| Formula | Symmetry | Method | Calculated least direct gap [eV] |
|---|---|---|---|
| rhombohedral bismuth antimonide | No. 160 | HSE06 hybrid DFT | 0.46 |